Crystal  Symmetry  System  Functional  net spin magnetization summed over all Hf sites [electrons]  net spin magnetization summed over all Nb sites [electrons]  net spin magnetization summed over all O sites [electrons]  net spin magnetization summed over all Zr sites [electrons]
monoclinic HfO2  P21/c  Nb on Hf's site next to Zr on Hf's site, charge 0, spin 1/2, about C1 symmetry  r²SCAN on HSE06 geometries  0.04  0.75  0.20  0.02